Formula	Case	Theory	Remark	Attempt frequency ν0 (T = 300 °C) [s⁻¹]
outward diffusion of F at the Ni/Si-terminated NiSi(111) surface	axes b < a < c, the most weakly bound atom of an adsorbed layer of 5.2 F atoms/nm² (4 per cell), with the others left on the surface, from its most stable site 2.15 to 4.3 Å deep to that up to 2.15 Å deep	rev-vdW-DF2	not checked against measurements	4.1e+12